Q: What does WC give for Ni7 Pt1 (space group #12)?
A: The net moment is 0.59 μB/atom.

Q: What does PW91 give for PtNi3 (space group Cmmm)?
A: The net moment is 0.55 μB/atom.
Measurements on Ni0.75Pt0.25 (alloy) find a saturation moment per atom of 0.44 μB.

Q: What does LDA+U give for Ca3MnO4 (space group C2/m) (-0.5% biaxial strain in the (010) plane)?
A: The net moment is 0.62 μB/atom.

Q: What does revTPSS give for B2 Co1 Fe1 Ni2 (space group #42)?
A: The net moment is 0.54 μB/atom.

Q: What does BLYP give for antiperovskite Ni3ZnN (on the lattice of Mn3ZnN)?
A: The net moment is 0.00 μB/atom.

Q: What does r²SCAN give for Al2 Fe1 La1 O6 (space group #225) (remark: not the ground state)?
A: The net moment is 0.50 μB/atom.

Task: estimate the PBE result for As5 Ba1 Mn9 (space group #194).
Answer: net moment 1.25 μB/atom

Q: What does PBE give for Co4 Sb4 Ti5 (space group #160)?
A: The net moment is 0.24 μB/atom.

Task: estimate the PBE result for MnFe2Co (space group P2/m) (+1% biaxial strain in the (001) plane).
Answer: net moment 2.05 μB/atom

Task: estimate the LDA (VWN) result for Cr2 Ni1 S4 (space group #227).
Answer: net moment 0.59 μB/atom

Task: estimate the r²SCAN result for SrNiC2O6 (space group R-3m).
Answer: net moment 0.00 μB/atom

Q: What does r²SCAN give for S1 Te1 Ti1 (space group #187)?
A: The net moment is 0.03 μB/atom.

Task: estimate the RPBE result for full-Heusler MnRu2Si (+3% biaxial strain in the (001) plane).
Answer: net moment 0.76 μB/atom

Q: What does PBE give for Fe1 Ge1 Sc1 (space group #189) (+0.5% biaxial strain in the (10-10) plane) (remark: doubtful)?
A: The net moment is 0.61 μB/atom.

Q: What does PBEsol give for Co3 Ge1 Pd3 Si2 (space group #6) (+6.75% shear strain between [001] and [010])?
A: The net moment is 0.22 μB/atom.

Task: estimate the PBE result for S4 Sn1 V1 (space group #65) (at 3 GPa).
Answer: net moment 0.18 μB/atom

Task: estimate the PBE result for As2 K2 Mn1 Na1 (space group #72).
Answer: net moment 0.67 μB/atom

Q: What does PBE give for Fe4 In2 La1 Ni5 (space group #127)?
A: The net moment is 0.99 μB/atom.

Task: estimate the PBE result for CrNbN2 (space group P4/mmm).
Answer: net moment 0.57 μB/atom

Q: What does PBE give for SrRuO3 (space group I4/mcm) (-2.4% biaxial strain in the (001) plane)?
A: The net moment is 0.36 μB/atom.
When unstrained SrRuO3 (perovskite) is measured, the saturation moment per atom is 0.32 μB (approximate, ground state).

Task: estimate the r²SCAN result for Fe1 Mn1 Sn1 (space group #194).
Answer: net moment 1.89 μB/atom

Q: What does vdW-DF-C09 give for Se6 Sn2 V1 (space group #164)?
A: The net moment is 0.13 μB/atom.

Q: What does PBEsol give for Fe2 Mn1 Ni3 (space group #10) (-2.25% biaxial strain in the (001) plane, other dimensions held)?
A: The net moment is 1.32 μB/atom.

Q: What does PBE+U give for Cr1 F6 Fe1 Rb1 (space group #74)?
A: The net moment is 0.00 μB/atom.